Computed values

Task: estimate the r2SCAN result for CaYMnFeC4 [Pmm2].
Answer: volume 13 Å^3/atom

Task: estimate the r2SCAN result for TaVWCrAgAl [#129].
Answer: volume 15 Å^3/atom

Task: estimate the r2SCAN+rVV10 result for AuZn<sub>2</sub>Bi [#123].
Answer: volume 20 Å^3/atom

Q: What does r2SCAN+rVV10 give for Nb<sub>2</sub>SiO<sub>7</sub> [#15]?
A: The volume is 12 Å^3/atom.